Calculated properties

GdV₃O₉ [C2/c]
functional: r2SCAN+rVV10
remark: the magnetic order is undecided
magnetic moment per atom: 0.54 μ_B/atom